DFT results

Q: What does r²SCAN give for MnRhIr₄ [C2/m, #12]?
A: The net magnetic moment is 0.0 μB per atom.

Q: What does r2SCAN+U give for NaNpO₂(OH)₂ [P2₁2₁2₁, #19]?
A: The net magnetic moment is 0.2 μB per atom.

Q: What does r²SCAN give for Y₃Co₂Al₃ [Pnma, #62]?
A: The net magnetic moment is 0.0 μB per atom.

Task: estimate the r²SCAN result for Zr₂FePd [P4/mmm, #123].
Answer: net magnetic moment 0.0 μB per atom

Q: What does r2SCAN+U+rVV10 give for CoMoPoO₆ [P2₁2₁2, #18]?
A: The net magnetic moment is 0.0 μB per atom.

Task: estimate the r²SCAN result for Sr₂GaIrO₆ [P2₁/c, #14].
Answer: net magnetic moment 0.0 μB per atom

Task: estimate the r2SCAN+U result for MnTi₃O₈ [P6₃mc, #186].
Answer: net magnetic moment 0.2 μB per atom

Q: What does r²SCAN give for TiNi4Pt [F-43m]?
A: The net magnetic moment is 0.2 μB per atom.

Q: What does r²SCAN give for Ti₅Ga₆ [Immm, #71]?
A: The net magnetic moment is 0.0 μB per atom.

Task: estimate the r2SCAN+rVV10 result for Ba₃TlBr [P2₁/m, #11].
Answer: net magnetic moment 0.1 μB per atom

Q: What does r²SCAN give for CaYMn₄Ge₄ [P4/mmm, #123]?
A: The net magnetic moment is 0.0 μB per atom.

Task: estimate the r²SCAN result for Cu₃NiTi₈S₁₆ [R3m, #160].
Answer: net magnetic moment 0.1 μB per atom